Calculated properties

crystal & symmetry & method & G-modulus [GPa] & Young's modulus E [GPa] & Poisson ratio (ν) & volumetric mass density [g/cc] & bulk modulus [GPa] & A^U \\
\hline
barium cobalt vanadate & I4$_{1}$/acd & r2SCAN+U & 47.4 & 122 & 0.29 & 4.93 & 97.0 & 0.11 \\